Calculations on Os incorporated on the Zr sublattice in monoclinic zirconia (μ_tot(q = +3) = 1 μB, μ_tot(q = +2) = 2 μB) with DD-r2SCAN (remark: such values missed their lab check) yield a vertical optical emission energy, conduction band to defect, charge +3 before capture of 4.21 eV and a vertical optical ionization energy, electron to the conduction band, initial charge state +2 of 5.97 eV.
Calculations on an intermediate of the gas-phase reaction Hf(N(CH3)2)3Cp + SiH(NH2)3 → HfH(N(CH3)2)2Cp + Si(NH2)3(N(CH3)2) (singlet, with both the old and the new bonds; second reactant: a molecular model of a hydride on nitride; surface modeled: silicon nitride) with PBE0-D3(BJ)//ωB97X-D3(BJ) (remark: not checked against measurements) yield an enthalpy change from the free reactants at 298 K of -25.2 kJ mol⁻¹.
Calculations on [CeCl(OH)(H₂O)₆]+ (solvent: water) (dodecahedral, doublet) with ωB97M-V/SMD//B3LYP-D4 with no outer waters yield a Ce-Cl bond order (Wiberg) of 0.40, a Wiberg bond index (WBI) between Ce and the hydroxo ligand of 0.85, a lowest Wiberg index between cerium and an aqua ligand of 0.23 and a max. WBI(Ce–OH2) of 0.29.
Calculations on polar Pca2₁ HfO₂ with cation-site fractions of 6.25% Gd and 6.25% Ta (unstressed, a single quasi-random Hf₂₈Gd₂Ta₂O₆₄ supercell, uniform P reversal in which polar and spacer layers trade places) with HSE06 on r2SCAN+rVV10 geometries (remark: not checked against measurements; may be too low, as this method's own top may lie elsewhere; another path to the same state is lower) yield an activation barrier for ferroelectric switching of 34.1 meV per formula unit.
With r2SCAN ΔSCF on r2SCAN+rVV10 geometries, we obtain for a surface Ru atom (bonded to 6 Al and 4 Ru, and to Cl of the adsorbate; 0.1 Å above the adsorbate-free surface's top heavy atom; one of 3 alike) beside intact adsorbed MoOCl4 on bare RuAl(110) surface (areal coverage of 1.00 per square nanometer) (remark: its lab check passed, but had no case like this; at best metastable, as a reacted form is lower) a Ru 3d5/2 core-level shift with respect to the substrate line of 0.07 eV, a Ru 3d5/2 CLS in the initial-state approximation, relative to the substrate peak of 0.16 eV and a screening component of the substrate-referenced ruthenium 3d5/2 binding-energy shift of -0.09 eV.
Calculations on interstitial hydrogen in amorphous gallium zinc oxide (Ga:Zn = 1:1) (realization no. 1 of the 162-atom cell) with HISS + transition-state theory with r2SCAN prefactors (remark: a learned potential made the glass; the activation energy is too high, to judge by measurements) yield an activation energy E_a for diffusion of the defect with charge +1 between 100 and 400 °C of 1.50 eV and a log10 of the diffusion prefactor in cm²/s (charge +1, 100 to 400 °C) of -0.3.
Calculations on the aqueous equilibrium [Ti(OH)4(H2O)2] + C2H6O2 ⇌ [Ti(C2H5O2)(OH)3] + 3 H2O (ligand, in any protonation state: ethylene glycol) with r2SCAN-D4/SMD//B3LYP-D4 with no outer waters (remark: not checked against measurements, and ωB97M-V/SMD's mean absolute error on binding constants is 8.1 log units) yield a decadic logarithm of K_eq at 25 °C of 4.7.
With RPBE, we obtain for a near-interface Ge dangling bond with two Si and one Ge back-bonds at SiO₂ on strain-relaxed Si₀.₅Ge₀.₅(001) (0.9 Å into the Si0.5Ge0.5 from interface 1, total charge 0, reaction: Ge• + HF → Ge-F + H) (remark: one path at one site in one model; the released atom ends up bonded, not free; the products have a lower arrangement; not checked against measurements) a reverse barrier of 0.83 eV and an energy change of the reaction (products minus reactants) of 0.32 eV.
Calculations on the gas-phase ion-pair formation e⁻ + GeMe2 → GeMe⁺ + CH3⁻ + e⁻ with PBE0-D3(BJ)//ωB97X-D3(BJ) (remark: not checked against measurements; a structure keeps a stray imaginary mode) yield a thermochemical reaction threshold ΔE(0 K) of 9.76 eV.
With CCSD(T)-corrected RPA+rSE//r2SCAN+rVV10, we obtain for AlMe3 adsorbed on α-cristobalite SiO2(101) with 4.9 single silanols per nm² (0.61 intact molecules per nm²) (remark: not checked against measurements; counts from the monomer, though the vapour can be largely dimers) an electronic adsorption energy ΔE_ads, exothermic negative of -1.07 eV.
Calculations on a surface Ir atom (bonded to H and 9 Ir; level with the adsorbate-free surface's top heavy atom; one of 4 alike) beside reacted H2S (split into S (on Ir) and 2 × H (on Ir)) on clean Ir(111) (areal coverage of 0.98 per square nanometer) with PBEsol ΔSCF on r2SCAN+rVV10 geometries (remark: other products may be lower) yield an Ir 4f7/2 core-level binding energy relative to E_F (calibrated against one experimental peak) of 60.36 eV and an Ir 4f7/2 core-level shift with respect to the substrate line of -0.44 eV.
Calculations on polar Pca2₁ HfO₂ with cation-site fractions of 6.25% Mg and 12.5% Ta (unstressed, one Hf₂₆Ta₄Mg₂O₆₄ special quasi-random structure, single-domain, long axis labelled 1, positive 3 along the polarization relative to the fluorite parent phase) with r2SCAN+rVV10 (remark: not checked against measurements) yield an e33 of -1.47 C m⁻², an e31 of -2.02 C m⁻², an e32 of -1.55 C m⁻², an e15 of -0.28 C m⁻² and an e24 of 0.61 C m⁻².
With rev-vdW-DF2, we obtain for CH₂C on the Si-terminated (101̄2) surface of NbSi₂ (remark: this method missed its lab check) an E_f (vs. CH₄(g), H₂(g)) of 1.81 eV.
With r2SCAN+rVV10, we obtain for anatase TiO2 with 1 Mg for Ti and 2 Sb for Ti in 8 formula units (lowest arrangement found, stress-free, space group P2) (remark: not checked against measurements) a max. O displacement from ideal site of 0.12 Å.
Calculations on the F interstitial complexed with P incorporated on the Si sublattice in 4H-silicon carbide (P6₃mc) (4H polytype, charge 0, on the Si site with 4 C at 1.88 to 1.89 Å, atom: P with 4 C at 1.82 to 1.85 Å, part of the defect) with r2SCAN ΔSCF (remark: such values missed their lab check, which had only other elements) yield a P 2p XPS chemical shift vs. P on the Si site (q = +1) of -0.44 eV, a P 2p initial-state CLS vs. P_Si (q = +1) of -0.40 eV and a core-hole screening contribution to the P 2p binding-energy shift with respect to substitutional P_Si with charge +1 of -0.04 eV.
With r2SCAN meta-GGA, we obtain for Ni-substituting Cl at the [001] symmetric tilt Σ5 (210) grain boundary in CsCl-type NiAl (on the most open Ni site of the GB, 1 solute/0.73 nm²) (remark: not checked against measurements; the solute relaxes over 1 Å off that site) an E_seg vs. substitutional solute in bulk NiAl (E_seg < 0: segregation favored) of -1.25 eV.
With HSE06 on r2SCAN geometries, we obtain for an O atom (bonded to 1 Ga and 2 Zn; 3.23 Å from the defect) at an O vacancy holding one H (charge +1; as H on metal; the missing O was bonded to 1 In, 1 Ga and 1 Zn; nearest metals Ga at 1.9 Å, Zn at 2.3 Å, In at 2.6 Å, Zn at 3.0 Å and In at 3.5 Å) in amorphous In-Ga-Zn oxide (In:Ga:Zn = 4:2:3) (remark: such values missed their lab check; a learned potential made the glass) a nuclear quadrupole coupling constant C_Q of ¹⁷O of 4.58 MHz.
Calculations on an ordinary Si-O bond in the near-interface region of a-SiO₂ on a-InGaZnO₄, model 2 (0.8 Å into the amorphous SiO2 from interface 2, total charge 0, reaction: Si-O + H2 → Si-H + H-O) with r2SCAN+rVV10 (remark: one path at one site in one model; not checked against measurements) yield an energy of the reaction-path starting point relative to the neutral site and H₂ at infinite separation of 0.08 eV and an E_FS − E(site⁰) − E(H₂, gas) of 1.57 eV.
With r2SCAN meta-GGA, we obtain for a vacancy of Ga next to a vacancy of O in InGaZnO4 (P2/m) (Ga and Zn ordered in rows, charge -1, on the O site with 2 Ga at 1.88 to 2.15 Å and 2 Zn at 1.97 Å, atom: Zn with 5 O at 1.95 to 2.11 Å, 3.0 Å from the defect) a net Bader charge on Zn in the ground state of 1.35 e and a Bader charge difference Δq of Zn (defective minus pristine crystal) of 0.02 e.
With ωB97X-D3(BJ), we obtain for the transition state of the gas-phase ligand exchange Ni(CH2CHCH2)Cp + SiH2Cl2 → NiCpCl + SiH2ClCH2CHCH2 (triplet channel) a Ni···C separation in the bond undergoing cleavage of 2.05 Å, an order of the breaking nickel-carbon bond from Mayer analysis of 0.89, a Si···Cl separation in the bond undergoing cleavage of 2.07 Å, an order of the breaking silicon-chlorine bond from Mayer analysis of 1.07, a length of the developing nickel–chlorine bond of 2.96 Å and a Mayer bond order between the bond-forming Ni and Cl atoms of 0.11.
Calculations on a full inhibitor layer of trimethoxy(propyl)silane (bound by Si(nPr)(OMe)3 + H* → SiC5H13O2* + CH4O) on TiN(111) terminated by a full O overlayer where the next N plane would sit, with one H per three O (1.62 nm² surface unit cell, packing density 1.8 molecules/nm²) with r2SCAN+rVV10 yield an average silicon–oxygen distance for the bonds that attach the adsorbate to the surface of 1.66 Å, a mean q_B of the largest adsorbed fragment of each molecule of 0.88 e and a dipole moment change per cell with respect to the uninhibited surface (positive end outward = positive) of 0.43 e Å.
Calculations on the gas-phase reaction WCp2H2 → WCp2H + H with a collision-limit estimate on ωB97M-V//PBE0-D3(BJ) (remark: not checked against measurements) yield a log10 of an upper bound on the high-pressure rate constant in s⁻¹ at 200 °C of -16.5, a log10 of an upper bound on the high-pressure rate constant in s⁻¹ at 300 °C of -10.7 and a log10 of an upper bound on the high-pressure rate constant in s⁻¹ at 400 °C of -6.5.
With harmonic transition-state theory on optB88-vdW//rev-vdW-DF2, we obtain for the reaction Ru(Me-amd)2(CO)2* → Ru(CH3NC(CH2)NCH3)(Me-amd)(CO)2* + H* on Ru(10-11) (Me-amd: N,N'-dimethylacetamidinate) (remark: the same calculation in rev-vdW-DF2 missed its lab check on barriers) a 200 °C forward rate constant, log10(k/s⁻¹) of 10.2, a 300 °C forward rate constant, log10(k/s⁻¹) of 10.7, a 400 °C forward rate constant, log10(k/s⁻¹) of 11.1, a log10 of the reverse rate constant in s⁻¹ at 300 °C, per site at unit coverages of 7.9 and a log10 of the reactive sticking coefficient at 300 °C of 0.0.
With r2SCAN+rVV10//rev-vdW-DF2, we obtain for the reaction SiBr2Cl* → SiBrCl* + Br* on Si-terminated C54-TiSi2(111) (remark: the same calculation in rev-vdW-DF2 missed its lab check) a forward activation barrier from the adsorbed reactant of 0.13 eV.
Calculations on the gas-phase dissociative electron attachment e⁻ + Ta(NtBu)F → TaF⁻ + NtBu with r2SCAN-D4//ωB97X-D3(BJ) (remark: not checked against measurements) yield a thermochemical reaction threshold ΔE(0 K) of 5.30 eV.
With HISS, we obtain for N-vacancy defect near the interface between Si₄O₅N₂ and Si(001) (3.7 Å from interface 2 on the amorphous Si₄O₅N₂ side, bonded to 3 Si atoms, E_F at the valence-band top of Si, relative to molecular N₂) (remark: one site in one model; not checked against measurements) an E_f (q = 0) of 5.55 eV and an E_f (q = -1) of 6.64 eV.
With PBE0-D3(BJ), we obtain for gaseous Nb(iBu)F4 a Nb-L bond length (L bound through C) of 2.129 Å, a shortest Nb–F bond distance between the central atom and a ligand of 1.845 Å, a longest Nb–F distance from central atom to ligand of 1.872 Å, an IAO net atomic charge on the central niobium atom of 2.02 e and a QTAIM charge on the central Nb of 2.86 e.
Calculations on the H-transfer step from adsorbed NH₂NH to the Cu(111) surface, NH₂NH* → NH₂N* + H* with harmonic transition-state theory on optB88-vdW//rev-vdW-DF2 (remark: the same calculation in rev-vdW-DF2 missed its lab check on barriers) yield a 200 °C forward rate constant, log10(k/s⁻¹) of 0.0, a 300 °C forward rate constant, log10(k/s⁻¹) of 2.6, a 400 °C forward rate constant, log10(k/s⁻¹) of 4.4 and a log10 of the reverse rate constant in s⁻¹ at 300 °C, per site at unit coverages of 5.6.
With rev-vdW-DF2, we obtain for Rh(acac)(CO)2 adsorbed on Rh(111) precovered with 5.1 O per nm² (1.57 nm² cell, acac: acetylacetonate) a shortest Rh(adsorbate)–Rh(surface) bond length of 2.54 Å, a shortest adsorbate-to-substrate C–Rh bond distance of 1.96 Å, a length of the longest C-C bond within the adsorbed species of 1.50 Å, a r_max(Rh–O), adsorbate-internal bonds of 2.11 Å, a r_max(C–O), adsorbate-internal bonds of 1.27 Å and a r_max(Rh–C), adsorbate-internal bonds of 2.04 Å.
With RPBE, we obtain for Hf₂Cd (I4/mmm) a cell parameter a of 3.121 Å and a lattice parameter c of 13.997 Å. In the lab, Hf2Cd (I4/mmm) shows a = 3.27, c = 11.88 Å (MoSi2 type).
With DD-r2SCAN, we obtain for O incorporated on the N sublattice complexed with Ga incorporated on the Al sublattice in wurtzite aluminum nitride (P6₃mc) (lowest-energy configuration for each charge state) (remark: not checked against measurements) a charge-state +1 relaxation volume, Fermi level pinned to the valence band edge of 1.1 Å³, a relaxation volume at charge +1, Fermi level at the bottom of the conduction band of 8.1 Å³, a change in formation energy per unit tensile biaxial strain in the (001) plane for charge state +1 with the Fermi level at the valence band maximum of 85 meV/%, a strain derivative of the defect formation energy for uniaxial stress along [100] (tensile strain positive), charge state +1, E_F at the VBM, minimum over defect orientations of 29 meV/% and a max ∂E_form/∂ε for [100] uniaxial stress, tension positive, maximum taken over orientations, charge state q = +1, ε_F = VBM of 33 meV/%.
With HSE06 hybrid DFT, we obtain for an O vacancy near an interface of the HfO₂/SiO₂/Si(001) stack (0.9 Å into amorphous SiO₂ from interface 4, the lower (001) face of Si against SiO₂, site bonded to 2 Si) (remark: one site in one model; one charge is only metastable; not converged with the cell's size; this method missed its lab check) a defect level (+2/0) above E_V of silicon of -0.30 eV, an E_CBM(Si) − ε(+2/0) of 1.42 eV, a (+2/0) charge transition level above the VBM of amorphous HfO₂ of 2.92 eV, a separation between the amorphous HfO₂ conduction-band edge and the +2/0 trap level, E_C − E_t of 2.63 eV, a (+2/0) charge transition level above the VBM of amorphous SiO₂ of 3.49 eV and a separation between the amorphous SiO₂ conduction-band edge and the +2/0 trap level, E_C − E_t of 3.98 eV.